r2SCAN predicts that Na₈AuSc₇O₁₆ in No. 12 has a net magnetization of 0.00 μB/atom.

VASP (PBE) gives Si(111) with mixed H/P/SH termination (1/3 ML each) under +0.5% strain a ΔE_graft of -0.140 eV per site, an ionization potential of 4.99 eV and an electron affinity χ of 4.45 eV.